Simulation summary

According to DFT-r2SCAN, Li2CdSiS4 in Pmn21 (at 300 K) has a median mean free path Λ of thermal energy carriers of 170 nm, a median group velocity v<sub>g</sub> of the heat carriers of 2.3 km/s and a median lifetime of heat-carrying phonons of 48 ps. According to DFT-r2SCAN, Al<sub>2</sub>ScCON in #166 (evaluated at temperature T = 600 K) has a median mean free path Λ of thermal energy carriers of 27 nm, a median group velocity v<sub>g</sub> of the heat carriers of 5.3 km/s and a median lifetime of heat-carrying phonons of 4.7 ps. At the r2SCAN+U level, ramsdellite MnO<sub>2</sub> (evaluated at temperature T = 600 K) shows a median mean free path Λ of thermal energy carriers of 34 nm, a median group velocity v<sub>g</sub> of the heat carriers of 4.1 km/s and a median lifetime of heat-carrying phonons of 7.4 ps. According to DFT-r2SCAN, NaGdO2 in I41/amd (at 600 K) has a median mean free path Λ of thermal energy carriers of 33 nm, a median group velocity v<sub>g</sub> of the heat carriers of 2.9 km/s and a median lifetime of heat-carrying phonons of 11 ps. At the r2SCAN+rVV10 level, Ga<sub>2</sub>SeS<sub>2</sub> in #109 (evaluated at temperature T = 600 K) shows a median mean free path Λ of thermal energy carriers of 66 nm, a median group velocity v<sub>g</sub> of the heat carriers of 2.2 km/s and a median lifetime of heat-carrying phonons of 21 ps. At the DFT-r2SCAN level, Nb<sub>2</sub>Ba<sub>2</sub>O<sub>7</sub> in #36 (evaluated at temperature T = 600 K) shows a median mean free path Λ of thermal energy carriers of 1.9 nm, a median group velocity v<sub>g</sub> of the heat carriers of 2.4 km/s and a median lifetime of heat-carrying phonons of 1.2 ps. At the r2SCAN+U level, Nb<sub>2</sub>CrBa<sub>3</sub>O<sub>9</sub> in #164 (evaluated at temperature T = 600 K) shows a median mean free path Λ of thermal energy carriers of 30 nm, a median group velocity v<sub>g</sub> of the heat carriers of 3.2 km/s and a median lifetime of heat-carrying phonons of 8.3 ps. According to DFT-r2SCAN, ordered Sr<sub>0.5</sub>Ca<sub>0.5</sub>FeAsF in #99 (evaluated at temperature T = 600 K) has a median mean free path Λ of thermal energy carriers of 11 nm, a median group velocity v<sub>g</sub> of the heat carriers of 2.5 km/s and a median lifetime of heat-carrying phonons of 4.1 ps. At the DFT-r2SCAN level, phenakite-type BeLi<sub>2</sub>F<sub>4</sub> (evaluated at temperature T = 300 K) shows a median mean free path Λ of thermal energy carriers of 26 nm, a median group velocity v<sub>g</sub> of the heat carriers of 2.7 km/s and a median lifetime of heat-carrying phonons of 8.4 ps. At the r2SCAN+rVV10 level, InBi<sub>3</sub>S<sub>6</sub> in #160 (evaluated at temperature T = 300 K) shows a median mean free path Λ of thermal energy carriers of 18 nm, a median group velocity v<sub>g</sub> of the heat carriers of 1.7 km/s and a median lifetime of heat-carrying phonons of 8.9 ps. At the r2SCAN+rVV10 level, AlGaInSb<sub>3</sub> in #44 (evaluated at temperature T = 600 K) shows a median mean free path Λ of thermal energy carriers of 110 nm, a median group velocity v<sub>g</sub> of the heat carriers of 2.1 km/s and a median lifetime of heat-carrying phonons of 48 ps. According to r2SCAN+rVV10, CdErCsTe<sub>3</sub> in #63 (evaluated at temperature T = 300 K) has a median mean free path Λ of thermal energy carriers of 16 nm, a median group velocity v<sub>g</sub> of the heat carriers of 1.3 km/s and a median lifetime of heat-carrying phonons of 12 ps. According to r2SCAN+rVV10, MnTe in #216 (evaluated at temperature T = 300 K) has a median mean free path Λ of thermal energy carriers of 250 nm, a median group velocity v<sub>g</sub> of the heat carriers of 1.7 km/s and a median lifetime of heat-carrying phonons of 130 ps. According to DFT-r2SCAN, HfInSbO<sub>6</sub> in #163 (evaluated at temperature T = 300 K) has a median mean free path Λ of thermal energy carriers of 83 nm, a median group velocity v<sub>g</sub> of the heat carriers of 2.8 km/s and a median lifetime of heat-carrying phonons of 20 ps. At the r2SCAN+U+rVV10 level, VAl<sub>2</sub>Cl<sub>8</sub> in #15 (evaluated at temperature T = 300 K) shows a median mean free path Λ of thermal energy carriers of 9.4 nm, a median group velocity v<sub>g</sub> of the heat carriers of 1.8 km/s and a median lifetime of heat-carrying phonons of 4.8 ps. According to DFT-r2SCAN, Sn<sub>3</sub>Sr<sub>2</sub>O<sub>8</sub> in #12 (evaluated at temperature T = 300 K) has a median mean free path Λ of thermal energy carriers of 76 nm, a median group velocity v<sub>g</sub> of the heat carriers of 2.9 km/s and a median lifetime of heat-carrying phonons of 22 ps. At the r2SCAN+rVV10 level, Pt<sub>2</sub>CuF<sub>12</sub> in #2 (evaluated at temperature T = 300 K) shows a median mean free path Λ of thermal energy carriers of 20 nm, a median group velocity v<sub>g</sub> of the heat carriers of 1.8 km/s and a median lifetime of heat-carrying phonons of 9.6 ps. At the DFT-r2SCAN level, GaCo<sub>4</sub>CuS<sub>8</sub> in #216 (evaluated at temperature T = 300 K) shows a median mean free path Λ of thermal energy carriers of 170 nm, a median group velocity v<sub>g</sub> of the heat carriers of 3.5 km/s and a median lifetime of heat-carrying phonons of 45 ps. At the r2SCAN+rVV10 level, TaSe<sub>3</sub> in #11 (evaluated at temperature T = 300 K) shows a median mean free path Λ of thermal energy carriers of 61 nm, a median group velocity v<sub>g</sub> of the heat carriers of 1.8 km/s and a median lifetime of heat-carrying phonons of 33 ps. According to DFT-r2SCAN, GaO in #44 (evaluated at temperature T = 300 K) has a median mean free path Λ of thermal energy carriers of 76 nm, a median group velocity v<sub>g</sub> of the heat carriers of 2.9 km/s and a median lifetime of heat-carrying phonons of 23 ps. At the DFT-r2SCAN level, Ir<sub>4</sub>Si<sub>5</sub> in #11 (evaluated at temperature T = 600 K) shows a median mean free path Λ of thermal energy carriers of 23 nm, a median group velocity v<sub>g</sub> of the heat carriers of 2.5 km/s and a median lifetime of heat-carrying phonons of 9.1 ps. According to DFT-r2SCAN, WIn<sub>6</sub>O<sub>12</sub> in #148 (evaluated at temperature T = 300 K) has a median mean free path Λ of thermal energy carriers of 37 nm, a median group velocity v<sub>g</sub> of the heat carriers of 2.9 km/s and a median lifetime of heat-carrying phonons of 11 ps. According to r2SCAN+U, CrCoSbO<sub>6</sub> in #102 (evaluated at temperature T = 600 K) has a median mean free path Λ of thermal energy carriers of 24 nm, a median group velocity v<sub>g</sub> of the heat carriers of 4.0 km/s and a median lifetime of heat-carrying phonons of 5.1 ps. According to r2SCAN+U+rVV10, VHg<sub>3</sub>S<sub>2</sub>F<sub>6</sub> in #12 (evaluated at temperature T = 300 K) has a median mean free path Λ of thermal energy carriers of 9.9 nm, a median group velocity v<sub>g</sub> of the heat carriers of 1.4 km/s and a median lifetime of heat-carrying phonons of 7.9 ps.